Computed values

formula, symmetry, system, theory, remark, result, experimental value
ScIr3B2, P6/mmm, -, r2SCAN+SOC, -, volume 13 Å3/atom, -
Mg2Pt4Ag2B, "I4/mmm, No. 139", -, DFT (PBEsol), -, volume 15 Å3/atom, -
GaAl3SbAs3, Pmm2, -, DFT-LDA, doubtful, hole conductivity effective mass (directional harmonic mean) 0.324 mₑ, -
K2HfH6, P-62m, +1% biaxial strain in the (0001) plane, DFT (PBEsol), -, volume 12 Å3/atom, -
Ba2TlTaO6, "Fm-3m, No. 225", -, SevenNet-l3i5 (machine-learned potential), without LO-TO splitting, highest Γ-point phonon frequency 756 cm⁻¹, -
LiNbO3-type lithium metatantalate, -, -, r2SCAN meta-GGA, -, c-axis lattice thermal conductivity at 300 K 8.343 W/(m K), thermal conductivity 4.2 W/(m K) (single crystal)
GaAl2P2Sb, "I-4m2, No. 119", -, TM, -, ΔE_f -0.2 eV/atom, -
SnSi3, "Cmcm, No. 63", "(100) plane strained biaxially by -2.25%, remaining dimensions unchanged", r2SCAN meta-GGA, -, calculated band-gap energy 0.0 eV, -
Ag2WSe4, "I-42m, No. 121", -, SCAN, doubtful: it includes the strain energy of another functional's geometry, ΔE_f -0.2 eV/atom, -
Hf5Au, "P4/mmm, No. 123", -, MACE-MPA-0 (machine-learned potential), -, Hill-averaged shear modulus G_H 42.75 GPa; Hill-averaged Young's modulus 114.7 GPa; single-crystal elastic constant C11 185.4 GPa; single-crystal elastic constant C12 75.06 GPa; single-crystal elastic constant C13 107.0 GPa; single-crystal elastic constant C33 140.6 GPa, -
Si4C3Ge, I-42m, +1% uniaxial strain along [110], r2SCAN meta-GGA, -, lowest zone-center optical phonon frequency (negative if imaginary) 225.5 cm⁻¹, -
Ta2TiNb3, "R-3m, No. 166", -, DFT (PBEsol), -, lowest zone-center optical phonon frequency (negative if imaginary) 122.6 cm⁻¹, -
Pd5Ge, "C2/m, No. 12", in the unit cell of Ni5Ge, DFT (PBEsol), without LO-TO splitting, highest Γ-point phonon frequency 421 cm⁻¹, -
YScIn2N4, I-4m2, -, DFT (PBEsol), -, single-crystal elastic constant C33 314.1 GPa; single-crystal elastic constant C44 116.6 GPa; Poisson's ratio (Hill) 0.262; v_L (polycrystal) 6.779 km/s; polycrystalline transverse sound velocity 3.849 km/s; Debye characteristic temperature from elastic data 545.5 K, -
BaYCuSe3, "Cmcm, No. 63", -, DFT-LDA, -, calculated E_g^dir 1.166 eV, -
Si2CSn, "Fmm2, No. 42", biaxially strained by +3.6% in the (001) plane, r2SCAN meta-GGA, -, ΔE vs. the undeformed cell 30.15 meV atom⁻¹; mean in-plane stress σ_∥ (positive = tensile) 6.866 GPa, -